Computed values

Task: estimate the PBEsol on rescaled r2SCAN geometries result for a free-standing 1.03 nm diameter [10-10] nanowire of Pd2Al3 in P-3m1 (38 atoms per repeat, as Al22Pd16).
Answer: density of states at the Fermi level 0.323 states/(eV atom)

Task: estimate the PBEsol on rescaled r2SCAN geometries result for a free-standing 1.12 nm thick (100) film of TaC in Fm-3m (5 atomic layers).
Answer: density of states at the Fermi level 0.319 states/(eV atom)

Task: estimate the DFT-PBEsol result for randomly placed interstitial O atoms in Co in P63/mmc (3.1 per 100 lattice sites, begun with parallel moments).
Answer: density of states at the Fermi level 0.87 states/(eV atom)

Q: What does PBEsol on rescaled r2SCAN geometries give for a free-standing 3.07 nm thick (100) film of CoSi in P213 (56 atomic layers, both faces Co/Si-terminated and cut 1.32 Å above the next Co/Si layer) (remark: functionals differ widely on its moments)?
A: The density of states at the Fermi level is 0.317 states/(eV atom).

Task: estimate the r2SCAN on PBEsol geometries result for Ni randomly substituted for Al in Ni-Al compound Ni5Al3 in Cmmm, no. 65 (starting from ferromagnetic order, with defects on 17% of aluminum positions, or 6.2 out of 100 sites in the crystal) (remark: this functional tends to overestimate metals' moments).
Answer: density of states at the Fermi level 0.48 states/(eV atom)

Q: What does PBEsol on rescaled r2SCAN geometries give for an unsupported nanowire of diameter 1.02 nm with its axis along [100], made of hafnium nitride HfN in Fm-3m, no. 225 (32-atom Hf16N16 repeat unit)?
A: The density of states at the Fermi level is 0.737 states/(eV atom).

Task: estimate the DFT-PBEsol result for Ta randomly substituted for Rh in Rh in Fm-3m, no. 225 (N_defects/N_sites = 2.9/100).
Answer: density of states at the Fermi level 1.2 states/(eV atom)

Q: What does r2SCAN on PBEsol geometries give for Zn randomly substituted for Cu in Cu in Fm-3m, no. 225 (N_defects/N_sites = 5.8/100)?
A: The density of states at the Fermi level is 0.28 states/(eV atom).

Q: What does DFT-r2SCAN give for a suspended (0001)-oriented film, 1.3 nm in thickness, of tantalum nitride TaN in P-6m2, no. 187 (9 atomic layers thick, Ta-terminated top and bottom, top side covered with 6.7 ordered N adatoms per nm²) (remark: a slightly lower magnetic state may exist)?
A: The density of states at the Fermi level (per atom of the conductor) is 0.281 states/(eV atom).

Q: What does r2SCAN on PBEsol geometries give for antisite disorder in PtAl2 in Fm-3m (long-range order parameter 0.74, where 1 is ordered and 0 random)?
A: The density of states at the Fermi level is 0.36 states/(eV atom) and the energy above the perfect crystal is 0.216 eV/atom.

Task: estimate the RPBE on rescaled r2SCAN geometries result for a free-standing 0.61 nm diameter [010] nanowire of Ru2Si in Pnma (9 atoms per repeat, as Ru6Si3).
Answer: density of states at the Fermi level 0.876 states/(eV atom)

Task: estimate the LDA on PBEsol geometries result for Sn randomly substituted for Si in nickel silicide NiSi in Pnma, no. 62 (c = 6.2/100 per lattice site, or 12% relative to Si sites only).
Answer: density of states at the Fermi level 0.27 states/(eV atom)